compound & space group & method & Hill-averaged shear modulus G$_H$ [GPa] & Hill Young's modulus E$_H$ [GPa] & isotropic Poisson ratio (VRH) & Vickers hardness predicted by an empirical model [GPa] & speed of sound (longitudinal, polycrystalline) [km s⁻¹] & transverse sound velocity v$_t$ of the polycrystalline aggregate [km s⁻¹] \\
\hline
InGa$_3$Sb$_4$ & Amm2 & DFT-PBE & 24.70 & 61.95 & 0.254 & 3.730 & 3.752 & 2.154 \\